Calculated properties

Calculations on HCl-dosed β-Si3N4(0001) with 6.0 nm⁻² NH2 and 6.0 nm⁻² NH, at HCl coverage 2.7 nm⁻² (1.50 nm² surface cell) with r²SCAN+rVV10 yield a mean Bader charge before the modification (lifted surface N bonded to 2 H of the added atoms) of -1.57 e and a mean Bader charge after the modification (lifted surface N bonded to 2 H of the added atoms) of -1.14 e.